Calculated properties

crystal	functional	remark	result
amorphous silicon magnesium boron calcium oxynitride (Mg/(Si+Mg+B+Ca) = 0.27, B/(Si+Mg+B+Ca) = 0.1, Ca/(Si+Mg+B+Ca) = 0.09, N/(N+O) = 0.23)	r2SCAN+rVV10	a learned potential made the glass	mean Z*_B 2.03 e; mean Z*_Ca 2.41 e; mean Z*_Mg 2.05 e; mean Z*_N -2.08 e; mean Z*_O -1.80 e; mean Z*_Si 3.11 e
a-B₀.₄₈Al₀.₂₉P₀.₁₄Si₀.₀₉O₁.₆₈₅	r2SCAN+rVV10	a learned potential made the glass	mean Z*_Al 2.76 e; mean Z*_B 2.18 e; mean Z*_O -1.57 e; mean Z*_P 3.52 e; mean Z*_Si 3.19 e
a-Y₀.₅₁Zr₀.₂₉Lu₀.₁₂Ti₀.₀₈O₁.₆₈₅	r2SCAN+rVV10	a learned potential made the glass	mean Z*_Lu 3.67 e; mean Z*_O -2.47 e; mean Z*_Ti 4.47 e; mean Z*_Y 3.83 e; mean Z*_Zr 4.91 e
a-La₀.₆₄Hf₀.₃Zr₀.₀₆O₁.₆₈	r2SCAN+rVV10	a learned potential made the glass	mean Z*_Hf 4.81 e; mean Z*_La 4.16 e; mean Z*_O -2.62 e; mean Z*_Zr 4.85 e
a-Si₀.₅₆Ge₀.₂₃Na₀.₂₁O₁.₆₈₅	r2SCAN+rVV10	a learned potential made the glass	mean Z*_Ge 3.19 e; mean Z*_Na 1.09 e; mean Z*_O -1.61 e; mean Z*_Si 3.15 e
amorphous silicon calcium boron oxynitride (Ca/(Si+Ca+B) = 0.35, B/(Si+Ca+B) = 0.27, N/(N+O) = 0.19)	r2SCAN+rVV10	a learned potential made the glass	mean Z*_B 1.99 e; mean Z*_Ca 2.37 e; mean Z*_N -2.07 e; mean Z*_O -1.80 e; mean Z*_Si 3.12 e
amorphous Si50La39P11 oxide	r2SCAN+rVV10	a learned potential made the glass	mean Z*_La 4.03 e; mean Z*_O -1.92 e; mean Z*_P 3.57 e; mean Z*_Si 3.24 e
a-Sn₀.₇₆Zn₀.₂₄Ox	r2SCAN+rVV10	a learned potential made the glass	mean Z*_O -2.08 e; mean Z*_Sn 4.11 e; mean Z*_Zn 2.26 e
amorphous Si58Al42 oxynitride with 47% N	r2SCAN+rVV10	a learned potential made the glass	mean Z*_Al 2.80 e; mean Z*_N -2.26 e; mean Z*_O -1.93 e; mean Z*_Si 3.19 e
a-In₀.₈₅Ge₀.₁₅O₁.₅₇	r2SCAN+rVV10	a learned potential made the glass	mean Z*_Ge 3.45 e; mean Z*_In 3.27 e; mean Z*_O -2.10 e
amorphous silicon boron oxynitride (B/(Si+B) = 0.46, N/(N+O) = 0.1)	r2SCAN+rVV10	a learned potential made the glass	mean Z*_B 2.17 e; mean Z*_N -1.80 e; mean Z*_O -1.59 e; mean Z*_Si 3.22 e
a-Hf₀.₉₄Y₀.₀₆O₁.₉₇	r2SCAN+rVV10	a learned potential made the glass	mean Z*_Hf 4.96 e; mean Z*_O -2.49 e; mean Z*_Y 3.95 e